Y$_2$C$_3$N$_6$(100) [C2/m, #12], outermost layer N, subsurface C, from the bulk band edges / r2SCAN / electron affinity: 3.03 eV